transition-state theory on optB88-vdW//r²SCAN+rVV10 predicts that the reaction B2H6 → B2H5* + H* (in which further bonds part too, opening one of the surface's Si-O bonds) on dried amorphous SiO2, with strained, exposed Si and 1.4 free OH per nm² (1.45 nm² cell, gas at 10 Pa) (remark: r2SCAN+rVV10 missed its lab check on sticking probabilities; one patch of a glass that a learned potential made; other bonds change too; the product can fall back, so it assumes a further step that takes 1 s; the slab has a lower form) has a log10(net TOF / s⁻¹) at 150 °C, without competing reactions of -1.0, a log10(net TOF / s⁻¹) at 250 °C, without competing reactions of -0.6, a log10(net TOF / s⁻¹) at 350 °C, without competing reactions of -0.4 and a log10(net TOF / s⁻¹) at 450 °C, without competing reactions of -1.6.